amorphous InGaZnO4, O atom (bonded to 2 In and 2 Ga; 3.99 Å from the defect) at an O vacancy holding two H (charge +2; as one H on metal and a hydroxyl; the missing O was bonded to 2 In and 1 Zn; nearest metals In at 2.0 Å, In at 2.3 Å, Zn at 2.7 Å, Ga at 3.4 Å and Ga at 3.6 Å) by r2SCAN meta-GGA (remark: not checked against measurements; a learned potential made the glass; the structure isn't a minimum in HSE06; without the cell's charged background, about 0.2 eV higher per unit of positive charge; with the core hole its sign may differ) -> initial-state oxygen 1s core-electron binding energy minus its mean value in the film without defects 0.57 eV, initial-state ΔBE(O 1s) vs. the same atom without the defect -0.03 eV
diamond cubic elemental silicon [Fd-3m], Cu(Si) center, charge -1, no free-carrier scattering by r²SCAN + T-matrix and Boltzmann transport (remark: this method missed its lab check on dopants that give free carriers; rough, as its electronic state depends on the k-points; sensitive to a small gap between the defect's levels) -> phonon thermal conductivity at room temperature and a defect density of 1 × 10¹⁷ cm⁻³ 164 W/(m·K), lattice thermal conductivity κL (300 K, 1e18 defects/cm³) 154 W/(m·K), phonon thermal conductivity at room temperature and a defect density of 1 × 10¹⁹ cm⁻³ 117 W/(m·K), lattice heat conductivity for 1 × 10²⁰ defects per cubic centimetre at room temperature 53.6 W/(m·K)